DFT results

According to PET-MAD-S 1.6 (machine-learned potential), the (110) surface of Sr4Mg5La in P4/mmm (11.5 Å film) has an E_surf of 0.54 J/m².

According to PBEsol, a (11-20)-oriented surface of TiMoC in R3m, No. 160 (9.1 Å thick film) (remark: doubtful: the cells may differ in a second way, such as a distortion that only some of them made, so their differences needn't come from the stated change) has a density of electronic states g(E) within roughly 0.2 eV on either side of the Fermi level of 0.812 states/eV per atom.

At the r2SCAN-L level, a neutral Ca vacancy in Ca2PdZn3Al4 in P-4m2, No. 115 (30-atom supercell, elemental reference states) (remark: doubtful: it includes the strain energy of another functional's geometry) shows an E_form of 3.02 eV.

At the r2SCAN level, ordered YTe0.5S0.5 in R3m, No. 160 shows a V/N of 25.0 Å3/atom.

According to r2SCAN, N substituting for O in Li8PtO6 in R-3, No. 148 (dopant: N, 4.17%) (remark: doubtful) has a calculated largest energy gap near the Fermi level of 1.080 eV.

According to r2SCAN, trisilver arsenate in R3c, No. 161 has a strong-absorption onset (α = 10 μm⁻¹) of 2.965 eV, a reflectivity R(λ = 589 nm) of 15.29 %, an optical constant n at 589 nm of 2.255, a 589 nm extinction coefficient of 0.230, an optical constant n at 193 nm of 1.928 and a 193 nm extinction coefficient of 0.991.

According to WC, Ta substituting for Al in scandium orthoaluminate perovskite (1 in every 8 substituted) has a cell spin magnetic moment of 2 Bohr magnetons.

According to r2SCAN, MoCo2Ni in I4/mmm, No. 139 has a density of electronic states g(E) within roughly 0.4 eV on either side of the Fermi level of 1.100 states/eV per atom.